DFT results

When a Zn atom (bonded to 4 O; 3.84 Å from the defect) at an O vacancy with one H 3.7 Å away (charge -1; as H on metal; the missing O was bonded to 4 Zn; the metals nearest to the vacant site are Zn at 1.3 Å, Zn at 1.7 Å, Zn at 1.7 Å, Zn at 2.8 Å and In at 3.3 Å) in a-In-Zn-O (cation ratio In:Zn = 1:3) is calculated with LAK on r2SCAN geometries (remark: such values missed their lab check; a learned potential made the glass; it may ionize in a larger cell; metals trap two of the electrons, and in HSE06 such forms are almost never as stable as charge +1; includes a lasting rearrangement of the glass), the quadrupole coupling C_Q of ⁶⁷Zn is -24.0 MHz.
We ran ωB97X-D3(BJ) on the gas-phase reaction CoCp2 + Si(OH)3(Si(OH)3) → Co(Si(OH)3)Cp + Si(OH)3(cyclo[CHCHCHCHCH]) (second reactant: a molecular model of an oxygen vacancy, which is an Si-Si bond; surface modeled: silica) (remark: another of the model's groups binds in the highest saddle, which may lie too low) and found that its transition-state entropy at 298 K and 1 bar (relative to the separated reactants, doublet path, step 1 of 2) is -212.6 J/(mol K) and its zero-point contribution to the transition-state enthalpy (relative to the separated reactants, doublet path, step 1 of 2) is 8.3 kJ/mol.
We ran PBE0-D3(BJ)//ωB97X-D3(BJ) on the gas-phase ion-pair formation e⁻ + BMe2(NC4H8) → BMe2⁻ + NC4H8⁺ (rearranged) + e⁻ (ligand: pyrrolidino) (remark: not checked against measurements) and found that its thermochemical threshold energy at 0 K is 10.52 eV.
We ran HSE06 on r2SCAN geometries on an O atom (bonded to 1 In, 1 Ga and 1 Zn at 1.84 to 2.05 Å) in amorphous In-Ga-Zn oxide (In:Ga:Zn = 3:2:1) (defect-free, quenched sample 5) (remark: such values missed their lab check; a learned potential made the glass) and found that its quadrupole coupling C_Q of ¹⁷O is 5.64 MHz.
We ran r2SCAN on Br trapped at a vacancy of Al in Ru2Al3 [I4/mmm] (the lowest of the inequivalent Al sites, Br next to 5 Ru and 5 Al) and found that its vibrational energy ħω of Br in the fixed host (lowest of three modes) is 25 meV, its vibrational energy ħω of Br in the fixed host (middle of three modes) is 27 meV and its vibrational energy ħω of Br in the fixed host (highest of three modes) is 27 meV.
When the gas-phase dissociative ionization e⁻ + CrO2(OH)(OiPr) → CrO2(OiPr)⁺ (rearranged) + OH + 2 e⁻ is calculated with ωB97M-V//ωB97X-D3(BJ) (remark: not checked against measurements), the thermochemical threshold energy at 0 K is 11.45 eV.
When atomic N adsorbed on Mo(110) precovered with 1.7 C6H6 per nm² (1.75 nm² cell) is calculated with rev-vdW-DF2, the net Bader charge on the adsorbate is -1.24 e, the work function change on adsorption is 0.09 eV and the highest harmonic wavenumber of the adsorbate is 551 cm-1.
We ran HSE06 on a nearest-neighbor H(i)–Al(Ti) pair in rutile titanium(IV) oxide (charge -1, spin 1/2, about C1 symmetry, nucleus: Ti with 6 O at 1.87 to 2.05 Å, 2.89 Å from the atom with the most spin) (remark: hardly checked against measurements for such a metal; much of the isotropic part may be the PAW potential's error; the orbital term is left out, and may be large) and found that its principal ⁴⁷Ti hyperfine value (smallest in size) is -0.88 MHz, its principal ⁴⁷Ti hyperfine value (middle in size) is 0.91 MHz, its principal ⁴⁷Ti hyperfine value (largest in size) is 2.65 MHz and its core-polarization part of the isotropic ⁴⁷Ti hyperfine coupling is 3.98 MHz.
We ran r2SCAN on a Zn atom (bonded to 4 O; 1.99 Å from the defect) at an O vacancy (charge +2; the missing O was bonded to 1 In and 2 Zn; nearest metals Zn at 2.0 Å, Zn at 2.1 Å, In at 2.2 Å, Zn at 3.4 Å and Zn at 3.6 Å) in a-In-Zn-O (cation ratio In:Zn = 1:1) (remark: not checked against measurements; a learned potential made the glass; without the cell's charged background, about 0.2 eV higher per unit of positive charge; with the core hole its sign may differ) and found that its initial-state Zn 1s binding-energy shift (relative to its element's mean in the defect-free film) is 0.17 eV and its initial-state Zn 1s binding-energy shift (relative to the same atom without the defect) is 0.12 eV.
When vacancy-mediated Pt diffusion in Al1 Os1 [Pm-3m, #221] (on Os's site, paired with a vacancy of Os) is calculated with PBEsol on r2SCAN geometries (remark: the same calculation in r2SCAN missed its lab check; an upper bound), the activation energy of diffusion at a fixed vacancy concentration is 2.99 eV.
When a free-standing Hf0.5Zr0.5O2 slab (parent phase: polar orthorhombic Pca21, orientation: (001), cation layers: 6) (polar axis c, Hf and Zr in alternate planes, 1×2 cell, with 2 × (OH⁻ added on the positive face and H⁺ added on the negative face), doped with 1 Be for Hf and 1 O vacancy per 53 Å² cell, dopants in the outermost cation layer at the polarization's negative face) is calculated with PBEsol on r2SCAN+rVV10 geometries (remark: not checked against measurements; includes a lasting rearrangement of the host), the solution energy (taking up wurtzite BeO and giving off monoclinic HfO2) is 0.049 eV per Be.
We ran rev-vdW-DF2 on the reaction H2O* + O* → 2 OH* on Al/Rh-terminated RhAl(110) precovered with 6.9 Al(CH3) per nm² (1.01 nm² cell) (remark: the surface itself rearranges; the layer rearranges into a higher form than its reference, and a lower one may exist) and found that its O-H distance in the transition state (breaking bond) is 1.17 Å, its H-O distance in the transition state (forming bond) is 1.32 Å, its magnitude of the transition state's imaginary frequency (rigid slab) is 890 cm-1, its net Bader charge on the adsorbate in the transition state is -1.45 e and its zero-point correction to the forward barrier is -0.04 eV.
When Mo-O bond breaking by F⁻(aq) in MoO3 modeled as a MoO2(OH)-OMoO2OH cluster (2 further explicit waters, etchant at 1 mol/L, an alternative to the lowest path found, a path on which the metal first binds the new group) is calculated with LC-ωPBE-D3(BJ)/SMD//B3LYP-D4 (remark: this method missed its lab check; the metal has fewer neighbors than in many solids, so may react far more easily than its film; the metal may hold too few waters; ωB97M-V's barriers on metals are below measured ones; forms with a further bridge, which can be much lower, were left out), the Gibbs energy barrier at 25 °C (largest rise from the reactants or any minimum reached first) is 44.4 kJ/mol.
When the gas-phase dissociative ionization e⁻ + Hf(CF3)(NMe2)3 → Hf(NMe2)3⁺ + CF3 + 2 e⁻ is calculated with B2GP-PLYP-D3(BJ)//ωB97X-D3(BJ) (remark: not checked against measurements), the thermochemical threshold energy at 0 K is 8.95 eV.
When the gas-phase ligand exchange AlHF2 + AlH3 → AlH2F + AlH2F is calculated with collision-limit rate theory on ωB97M-V//ωB97X-D3(BJ) (remark: not checked against measurements; no saddle was found, and the real rate may be far lower; the pair may be trapped as a complex), the log10 of an upper bound on the rate constant in cm³ molecule⁻¹ s⁻¹ (100 °C, high-pressure limit) is -9.4, the log10 of an upper bound on the rate constant in cm³ molecule⁻¹ s⁻¹ (200 °C, high-pressure limit) is -9.4, the log10 of an upper bound on the rate constant in cm³ molecule⁻¹ s⁻¹ (300 °C, high-pressure limit) is -9.3 and the log10 of an upper bound on the rate constant in cm³ molecule⁻¹ s⁻¹ (400 °C, high-pressure limit) is -9.3.
We ran r2SCAN on Ir (fcc) sigma-3 (112)[1-10] symmetric tilt grain boundary containing Ti (most stable site, one solute atom per 0.72 nm²) and found that its shortest Ti-Ir distance from the solute is 2.66 Å, its Bader charge of the Ti solute is 1.61 e and its Voronoi volume of the Ti solute is 14.0 Å³.
We ran ωB97X-D3(BJ) on the reactant-side complex (gas-phase insertion, TaBr5 + SiHCl → Ta(SiHBrCl)Br4) (singlet) and found that its entropy at 298 K and 1 bar relative to the separated reactants is -165.3 J/(mol K), its Ta-H distance (additional bond between the two reactants) is 1.92 Å, its Ta-H Mayer bond order (additional bond between the two reactants) is 0.42 and its total Hirshfeld charge on the first reactant's atoms is 0.07 e.
When an In atom (with a share of the trapped electrons; neighbours O at 2.19, 2.21, 2.22, 2.49 and 2.55 Å; nearest metal In at 2.81 Å; 3.54 Å from the defect) at interstitial H (charge -1; as a hydroxyl; nearest metals Zn at 2.4 Å, In at 2.6 Å, In at 2.9 Å, In at 3.0 Å and In at 3.0 Å) in amorphous In-Zn oxide (In:Zn = 5:1) is calculated with r2SCAN ΔSCF (remark: not checked against measurements; a learned potential made the glass; the structure isn't a minimum in HSE06; it may ionize in a larger cell; metals trap two of the electrons, and in HSE06 such forms are almost never as stable as charge +1; includes a lasting rearrangement of the glass; without the cell's charged background, about 0.2 eV higher per unit of positive charge), the core-level In 3d binding-energy shift (relative to its element's mean in the defect-free film) is -0.27 eV.
When substitutional Y on the W site in amorphous W4N (mean over sites) is calculated with RPBE on r2SCAN geometries (remark: not checked against measurements; a learned potential made the glass), the substitution energy (against bulk Y and bulk W) is 1.32 eV.
We ran HSE06 on r2SCAN geometries on a Zn atom (bonded to 4 O; 3.39 Å from the defect) at an O vacancy with one H 2.7 Å away (charge -1; as H on metal; the missing O was bonded to 1 In, 1 Ga and 1 Zn; the metals nearest to the vacant site are Zn at 1.8 Å, In at 1.8 Å, In at 2.8 Å, In at 2.9 Å and Ga at 3.1 Å) in amorphous 4:2:3 indium-gallium-zinc oxide (remark: such values missed their lab check; a learned potential made the glass; metals trap two of the electrons, and in HSE06 such forms are almost never as stable as charge +1) and found that its quadrupole coupling C_Q of ⁶⁷Zn is 18.4 MHz.
When Al on Ga's site next to Ca on Ga's site in beta-Ga2O3 [C2/m] (charge +1, spin 1, on the Ga site with 6 O at a mean 2.00 Å and the Ga site with 6 O at a mean 2.00 Å, about C1 symmetry, nucleus: Al with 6 O at 1.88 to 1.96 Å, part of the defect, 5.24 Å from the atom with the most spin) is calculated with r2SCAN on HSE06 geometries, the quadrupole coupling eQVzz/h of ²⁷Al is 2.52 MHz and the net spin on the atom (in its Voronoi cell) is -0.007 electrons.
When polar orthorhombic (Pca21) HfO2 with Y on 6.25% of the cation sites and compensating vacancies on 1.56% of the O sites ((001) film at -2% biaxial strain, one quasi-random Hf30Y2O63 cell, uniform polarization reversal with oxygen crossing the cation planes, through Pbcm) is calculated with r2SCAN+rVV10, the volume per cation site (at the transition state) is 32.37 Å³ and the calculated band gap (at the transition state) is 3.48 eV.
We ran HSE06 ΔSCF on an O atom (bonded to 2 Al at 1.74 Å and 1 Zr at 2.50 Å; 1.7 Å from the defect's centre; 1.8 Å into the amorphous Al2O3 from the interface) at an O vacancy (charge +2; 3.0 Å into the amorphous Al2O3 from the interface) in a stack of amorphous ZrO2 film on amorphous Al2O3 (remark: atoms' shifts narrowly missed their lab check; one small model of the interface; includes a wider rearrangement of the stack; includes this model's interface dipole) and found that its core-level O 1s binding-energy shift (relative to the mean line inside the amorphous ZrO2 without the defect) is 0.88 eV.
We ran r2SCAN+rVV10 on the reaction Ta-N + H2S → Ta-SH + H-N of one molecule with one Ta-N bond in Ta3N5 in the amorphous state (at one 1.94 Å bond picked for a low product, with the attacked Ta bonded to 5 N, and the leaving N to 3 Ta at angles of 100° and 102° to the bond) (remark: a learned potential made the glass; other bonds change too; the molecule falls apart with no barrier; the attacked bond doesn't fully break) and found that its zero-point correction to the reaction energy (from the free gas and the empty glass) is 0.17 eV.